gas-phase dissociative electron attachment e⁻ + MoO2Cl(OEt) → MoOCl(OEt) + O⁻ by ωB97M-V//ωB97X-D3(BJ) (remark: not checked against measurements; unsure, as CCSD(T) disagrees) -> thermochemical threshold Eth(0 K) 4.57 eV
substitutional S on the Al site of the Σ9(221)[11̄0] symmetric tilt grain boundary in CsCl-type NiAl, with 4.06 solute atoms per square nanometre by LAK + Landauer transport (remark: the same calculation in r2SCAN missed its lab check on pure metals' clean boundaries; a lower structure may exist; the solute changed the boundary's structure; may not be converged) -> increase in resistance-area product over the clean boundary 0.15 fΩ m², specific resistance 1.33 fΩ m², electron reflection coefficient R (mean) 58.4 %, Landauer conductance per unit area 0.4404 ×10¹⁵ S/m²
AlAs (aluminium arsenide), Ni dopant on an Al site by DFT-HSE06 (remark: less sure for a partly filled d or f shell; this method missed its lab check) -> transition level ε(0/−) measured from the VBM 0.53 eV, transition level ε(0/−) measured down from the CBM 1.55 eV
reaction 1/3 [CuI]3(g) → Cu(s) + 1/2 I2(g) by r2SCAN+rVV10//rev-vdW-DF2 (remark: this method missed its lab check, putting depositions too far uphill) -> ZPE-uncorrected reaction energy (electronic energies only) 0.06 eV, ΔrG at 200 °C, pi = 1 bar for every gas 0.04 eV, ΔrG at 300 °C, pi = 1 bar for every gas 0.04 eV, ΔrG at 400 °C, pi = 1 bar for every gas 0.04 eV